Computed values

Calculations on the (11-20) face of trigonal AlIn3As2Sb2 (space group P3m1) (8.8 Å thick film) with PET-MAD-S 1.6 (machine-learned potential) yield a surface energy of 0.40 J/m².
With r²SCAN+SOC, we obtain for Cd substituting for Ta in TaPd2 (space group Immm) (1 in 9) a density of states within about 0.4 eV of the Fermi level of 0.549 states/eV per atom.
With AM05, we obtain for a Ni substitutional on Fe in orthorhombic FeB (iron monoboride) (space group Cmcm) (on 1 of 12 sublattice sites) (remark: doubtful: the result may owe much to the strain of another method's geometry) a net spin moment of the cell of 15.49 μB and a largest spin moment on one atom of 1.557 μB.
Calculations on tetragonal Al4Nb2Zr (space group I4/mmm) with SevenNet-0 (machine-learned potential) yield a volume of 18.0 Å³ per atom.
Calculations on orthorhombic TiAgCu3Te4 (space group I222) with HSE yield a density of 6.234 g/cm³, a mean distance to the nearest neighbour of 2.592 Å, a lattice constant a of 6.029 Å, a lattice constant b of 6.289 Å, a lattice constant c of 12.04 Å and a mean distance from Cu to its 4 nearest neighbours of 2.609 Å.
With HSE, we obtain for the (100) face of tetragonal ZnPd6Si (space group I4/mmm) (10.1 Å thick film) a computed band gap of 0.00 eV.
Calculations on tetragonal NiCo4Fe5 (space group P4/m) with GGA-PBEsol yield a lowest optical phonon at the zone centre (negative if imaginary) of 94.45 cm⁻¹.
Calculations on the (11-20) surface of β-Nb2C (space group P-31m) (5.4 Å film) with r²SCAN+SOC yield a work function of 3.34 eV.